{"formula": "HO–Si–NH–Si(O)–OCH3 dimers at −1% strain", "xc": "VASP (PBE, half hole)", "Si 2p CLS (left atom) [eV]": 1.47, "ΔBE(Si 2p, right atom) [eV]": 1.94}
{"formula": "HO–Si(O)(O)–CH2–Si–CH3 dimer", "xc": "VASP (PBE, half hole)", "Si 2p CLS (left atom) [eV]": 3.29, "ΔBE(Si 2p, right atom) [eV]": 0.54}
{"formula": "surface of NC–Si–CH2–Si–CCH dimer units", "xc": "Quantum ESPRESSO (PBE, equivalent core)", "Si 2p CLS (left atom) [eV]": 0.82, "ΔBE(Si 2p, right atom) [eV]": 0.56}
{"formula": "HO–Si–CH2–Si–F dimers at +0.5% strain", "xc": "VASP (PBE, initial state)", "Si 2p CLS (left atom) [eV]": 0.11, "ΔBE(Si 2p, right atom) [eV]": 0.72}
{"formula": "dimerized H2N–Si(NH)–Si–SH surface strained by +1%", "xc": "Quantum ESPRESSO (PBE, equivalent core)", "Si 2p CLS (left atom) [eV]": 0.75, "ΔBE(Si 2p, right atom) [eV]": 0.43}
{"formula": "H–Si–O–Si–H surface dimer under −1% strain", "xc": "VASP (PBE, half hole)", "Si 2p CLS (left atom) [eV]": 1.10, "ΔBE(Si 2p, right atom) [eV]": 1.10}
{"formula": "HS–Si–Si(O)(O)–Cl surface dimer under −0.5% strain", "xc": "r²SCAN ΔSCF with a full core hole", "Si 2p CLS (left atom) [eV]": 0.76}
{"formula": "H3CO–Si–Si(O)–PH2 surface dimer under +1% strain", "xc": "r²SCAN ΔSCF with a full core hole", "Si 2p CLS (left atom) [eV]": 0.72}
{"formula": "dimerized H3C–Si(O)(O)–Si–SH surface strained by +1%", "xc": "Quantum ESPRESSO (PBE, equivalent core)", "Si 2p CLS (left atom) [eV]": 2.32, "ΔBE(Si 2p, right atom) [eV]": 0.61}
{"formula": "HO-Si(O)-O-Si-CH3 dimer configuration", "xc": "VASP (PBE, initial state)", "Si 2p CLS (left atom) [eV]": 0.76, "ΔBE(Si 2p, right atom) [eV]": 0.36}
{"formula": "dimerized H2N–Si(O)–Si–NH2 surface strained by +1%", "xc": "Quantum ESPRESSO (PBE, equivalent core)", "Si 2p CLS (left atom) [eV]": 1.01, "ΔBE(Si 2p, right atom) [eV]": 0.54}
{"formula": "H3C-Si-O-Si(NH)-OH dimer structure", "xc": "Quantum ESPRESSO (PBE, equivalent core)", "Si 2p CLS (left atom) [eV]": 1.34, "ΔBE(Si 2p, right atom) [eV]": 2.04}
{"formula": "H3C-Si-O-Si(CH2)-OH dimer structure", "xc": "Quantum ESPRESSO (PBE, equivalent core)", "Si 2p CLS (left atom) [eV]": 1.36, "ΔBE(Si 2p, right atom) [eV]": 1.81}
{"formula": "Cl–Si–NH–Si–CH3 dimers at +1% strain", "xc": "Quantum ESPRESSO (PBE, equivalent core)", "Si 2p CLS (left atom) [eV]": 1.25}
{"formula": "mixed FSi–SiH dimer structure (ε = +2%)", "xc": "VASP (PBE, half hole)", "Si 2p CLS (left atom) [eV]": 1.02, "ΔBE(Si 2p, right atom) [eV]": 0.12}
{"formula": "H–Si–Si–Br dimers at +0.5% strain", "xc": "VASP (PBE, initial state)", "Si 2p CLS (left atom) [eV]": -0.09, "ΔBE(Si 2p, right atom) [eV]": 0.59}
{"formula": "surface of HS–Si–NH–Si(O)–PH2 dimers subjected to a strain of −1%", "xc": "Quantum ESPRESSO (PBE, equivalent core)", "Si 2p CLS (left atom) [eV]": 1.20, "ΔBE(Si 2p, right atom) [eV]": 1.48}
{"formula": "+1% strained surface of H3C–Si–NH–Si–CH3 dimers", "xc": "r²SCAN ΔSCF with a full core hole", "Si 2p CLS (left atom) [eV]": 0.88, "ΔBE(Si 2p, right atom) [eV]": 0.89}
{"formula": "dimerized HO–Si(O)(O)–Si–CCH surface strained by −0.5%", "xc": "VASP (PBE, initial state)", "Si 2p CLS (left atom) [eV]": 1.41, "ΔBE(Si 2p, right atom) [eV]": 0.09}
{"formula": "H–Si–S–Si–OCH3 dimer configuration under +0.5% strain", "xc": "VASP (PBE, half hole)", "Si 2p CLS (left atom) [eV]": 0.53}
{"formula": "H–Si–NH–Si–Br dimers at +0.5% strain", "xc": "Quantum ESPRESSO (PBE, equivalent core)", "Si 2p CLS (left atom) [eV]": 0.69, "ΔBE(Si 2p, right atom) [eV]": 1.26}
{"formula": "H2N-Si(NH)-O-Si-F dimer configuration at ε = +0.5%", "xc": "r²SCAN ΔSCF with a full core hole", "Si 2p CLS (left atom) [eV]": 1.64, "ΔBE(Si 2p, right atom) [eV]": 1.99}
{"formula": "surface of H2N–Si–CH2–Si–NH2 dimer units", "xc": "VASP (PBE, initial state)", "Si 2p CLS (left atom) [eV]": 0.34, "ΔBE(Si 2p, right atom) [eV]": 0.14}
{"formula": "Cl–Si(O)–Si–H dimer structure subjected to +0.5% applied strain", "xc": "Quantum ESPRESSO (PBE, equivalent core)", "Si 2p CLS (left atom) [eV]": 1.23, "ΔBE(Si 2p, right atom) [eV]": 0.02}